Computed values

AuLaS<sub>2</sub> [C2/m, monoclinic] | PBEsol+D3(BJ) (remark: doubtful: it includes the strain energy of another functional's geometry) | formation energy per atom: -1.28 eV atom⁻¹
ordered Ga<sub>0.75</sub>Al<sub>0.25</sub>As<sub>0.125</sub>Sb<sub>0.875</sub> [Cm, monoclinic] | HSE06 | formation energy per atom: -0.27 eV atom⁻¹
BaMg2Ag2Ga2 [R-3m] | PET-MAD-S 1.6 (machine-learned potential) | formation energy per atom: -0.33 eV atom⁻¹
RbLi2YCl6 [R-3] | PBEsol | formation energy per atom: -2.13 eV atom⁻¹